Simulation summary

According to MACE-MPA-0 (machine-learned potential), Pb2CGe (#156) has a GH of 16.51 GPa, a Young's modulus (Voigt–Reuss–Hill average) of 44.50 GPa, a C11 of 70.81 GPa, a C12 of 36.37 GPa, a C13 of 38.88 GPa and a C33 of 67.20 GPa.
At the MACE-MPA-0 (machine-learned potential) level, Y2C2N4O (C2/c) shows a GH of 45.21 GPa, a Young's modulus (Voigt–Reuss–Hill average) of 121.9 GPa, a Voigt-Reuss-Hill Poisson ratio ν_VRH of 0.348, an isotropic aggregate VP of 6.963 km/s, a shear sound speed (polycrystalline) of 3.358 km/s and an elastic-constant Debye temperature TD of 482.9 K.
At the MACE-MPA-0 (machine-learned potential) level, HgO (R3m) shows a GH of 5.25 GPa, a Young's modulus (Voigt–Reuss–Hill average) of 15.41 GPa, a C11 of 83.29 GPa, a C12 of 80.72 GPa, a C44 of 12.02 GPa and a total energy per atom referenced to the zinc-blende (B3) structure of 0.00 meV atom⁻¹.
At the SevenNet-l3i5 (machine-learned potential) level, Li2NbBiO6 (R3) shows a GH of 19.00 GPa, a Young's modulus (Voigt–Reuss–Hill average) of 52.11 GPa, a C11 of 156.2 GPa, a C12 of 85.04 GPa, a C13 of 20.36 GPa and a C33 of 91.72 GPa.
According to PET-OMat-S (machine-learned potential), ZrPdGe2 (Pmc21) has a GH of 38.49 GPa, a Young's modulus (Voigt–Reuss–Hill average) of 103.7 GPa, a Voigt-Reuss-Hill Poisson ratio ν_VRH of 0.346, an isotropic aggregate VP of 4.563 km/s, a shear sound speed (polycrystalline) of 2.211 km/s and an elastic-constant Debye temperature TD of 281.9 K.
According to MACE-MPA-0 (machine-learned potential), Nb2S5 (niobium sulfide) (#139) has a GH of 11.52 GPa, a Young's modulus (Voigt–Reuss–Hill average) of 32.05 GPa, a C11 of 69.30 GPa, a C12 of 55.38 GPa, a C13 of 36.23 GPa and a C33 of 56.10 GPa.
At the PET-OMAD-S (machine-learned potential) level, Ag2LaPS4 (C2/m) shows a GH of 24.56 GPa, a Young's modulus (Voigt–Reuss–Hill average) of 65.81 GPa, a Voigt-Reuss-Hill Poisson ratio ν_VRH of 0.340, an isotropic aggregate VP of 4.263 km/s, a shear sound speed (polycrystalline) of 2.101 km/s and an elastic-constant Debye temperature TD of 262.4 K.
At the PET-OMat-S (machine-learned potential) level, CaZrNi6B (calcium zirconium nickel boride) (#99) shows a GH of 41.91 GPa, a Young's modulus (Voigt–Reuss–Hill average) of 114.8 GPa, a C11 of 204.8 GPa, a C12 of 98.17 GPa, a C13 of 137.5 GPa and a C33 of 170.0 GPa.
At the PET-OMat-S (machine-learned potential) level, Ni4Si3Ge (#6) shows a GH of 57.35 GPa, a Young's modulus (Voigt–Reuss–Hill average) of 153.2 GPa, a Voigt-Reuss-Hill Poisson ratio ν_VRH of 0.336, an isotropic aggregate VP of 5.975 km/s, a shear sound speed (polycrystalline) of 2.969 km/s and an elastic-constant Debye temperature TD of 427.5 K.
At the PET-OMAD-S (machine-learned potential) level, In2BP2As (#44) shows a GH of 42.03 GPa, a Young's modulus (Voigt–Reuss–Hill average) of 106.8 GPa, a Voigt-Reuss-Hill Poisson ratio ν_VRH of 0.271, a Vickers hardness HV from an empirical formula of 6.346 GPa, an isotropic aggregate VP of 5.159 km/s and a shear sound speed (polycrystalline) of 2.890 km/s.
According to GFN1-xTB (tight binding), SiC7 (#215) has a GH of 282.6 GPa, a Young's modulus (Voigt–Reuss–Hill average) of 683.9 GPa, a C11 of 677.3 GPa, a C12 of 251.3 GPa, a C44 of 341.4 GPa and a Voigt-Reuss-Hill Poisson ratio ν_VRH of 0.210.
According to GFN1-xTB (tight binding), hcp Pd (#194) has a GH of 9.94 GPa, a Young's modulus (Voigt–Reuss–Hill average) of 29.17 GPa, a C11 of 166.1 GPa, a C12 of 162.9 GPa, a C13 of 124.3 GPa and a C33 of 197.0 GPa. In experiments on Pd (Fm-3m), the Young's modulus is 121 GPa. In experiments on Pd (fcc, Fm-3m), the shear modulus is 48 GPa (293 K).